DFT results

formula, symmetry, case, method, remark, result
thortveitite (Sc₂Si₂O₇), #12, electron carriers, HSE06 + SOC, -, maximum PF/τ at 300 K 5.4 ×10¹⁰ W/(m K² s); maximum PF/τ at 600 K 14 ×10¹⁰ W/(m K² s); maximum PF/τ at 900 K 20 ×10¹⁰ W/(m K² s)
CsRb₂Bi, #225, -, r2SCAN+rVV10, without LO-TO splitting, highest Γ-point phonon frequency 75 cm⁻¹
LiBaSb, #194, electron carriers, r2SCAN + SOC, "The undoped crystal's own electrons and holes change the coefficient by 10 μV/K or more up to 10¹⁸ per cm³ at 900 K, and the second set's often at heavier doping and lower temperature too. Those values hang on the gap, and on giving electrons and holes the same relaxation time. r2SCAN usually makes a gap too narrow. HSE06 gives these bands a gap of 1.04 eV", absolute Seebeck coefficient S(T = 900 K) at doping level N = 1e+18 cm⁻³ -529 μV/K; absolute Seebeck coefficient S(T = 900 K) at doping level N = 1e+19 cm⁻³ -470 μV/K; absolute Seebeck coefficient S(T = 900 K) at doping level N = 1e+20 cm⁻³ -279 μV/K; absolute Seebeck coefficient S(T = 900 K) at doping level N = 1e+21 cm⁻³ -120 μV/K
Gd2S3, Pnma, at 300 K, r2SCAN, -, cutoff frequency for 50% of the phonon heat transport 49 cm⁻¹; cutoff frequency for 90% of the phonon heat transport 125 cm⁻¹
alpha-Mg₂C₃, -, -, r2SCAN, -, phonon-induced slope of E_g(T) at 300 K without thermal expansion -0.39 meV/K; band gap ZPR at fixed lattice parameters -288 meV; fixed-lattice el-ph ΔE_g(300 K) including ZPR -346 meV
YIr₃B₂, #191, -, r2SCAN, -, dω_max/dP 5.4 cm-1/GPa; Gruneisen parameter of the highest phonon mode 2.20; minimum Grüneisen coefficient of vibrational modes with wavenumbers of at least 50 cm-1 -0.4; bulk modulus (K) 262 GPa
Y2AgAuS4, P-6m2, -, HSE06, -, electronic part of the relative permittivity (ε_el) 5.03; refractive index 2.24; birefringence δ 0.268; reflectance R (hν < E_g) 0.147; α_el 28.9 Å³ per formula unit
Hg₃BeTe₄, #121, electron carriers, HSE06 + SOC, -, absolute Seebeck coefficient S(T = 300 K) at doping level N = 1e+18 cm⁻³ -151 μV/K; absolute Seebeck coefficient S(T = 300 K) at doping level N = 1e+19 cm⁻³ -48 μV/K
CuRhO₂, #194, -, r2SCAN, -, gravimetric heat capacity at constant volume (298 K) 0.374 kJ/(kg K)
NH₄V(NH₃)O(PO₄), #4, -, r2SCAN+U+rVV10, without LO-TO splitting, highest Γ-point phonon frequency 3501 cm⁻¹
CaMg2CrN4, Pmn21, -, r2SCAN, signs depend on the cell's orientation, piezoelectric strain coefficient d15 1.2 pC/N; piezoelectric strain coefficient d24 11.5 pC/N; piezoelectric strain coefficient d31 11.1 pC/N; piezoelectric strain coefficient d32 -1.9 pC/N; piezoelectric strain coefficient d33 -11.2 pC/N
LaAuO, #129, -, HSE06 + SOC, -, intrinsic σ/τ along the a axis at 300 K 0.0093 ×10¹⁸ per Ω m s; intrinsic σ/τ along the a axis at 600 K 0.63 ×10¹⁸ per Ω m s; intrinsic σ/τ along the a axis at 900 K 3.3 ×10¹⁸ per Ω m s; intrinsic c-axis conductivity normalised by the relaxation time τ at 300 K 0.0074 ×10¹⁸ per Ω m s; intrinsic c-axis conductivity normalised by the relaxation time τ at 600 K 0.37 ×10¹⁸ per Ω m s; intrinsic c-axis conductivity normalised by the relaxation time τ at 900 K 1.4 ×10¹⁸ per Ω m s